Calculated properties

Formula	System	Theory	Remark	Estimated final outward KE of ejected Si following a recoil of 13.61 eV [eV]	Estimated final outward KE of ejected Si following a recoil of 14.39 eV [eV]	Estimated final outward KE of ejected Si following a recoil of 16.09 eV [eV]
Si(100)-(2×1):F with one F per dimer Si atom	recoil ejection of Si from the surface, kick along the outward normal to the Si atom, which has 4 Si-Si bonds to the surface and lies 2.71 Å below the highest atom, 1.18 nm² cell at 0 K	r2SCAN molecular dynamics	not checked against measurements	1.15	2.63	4.58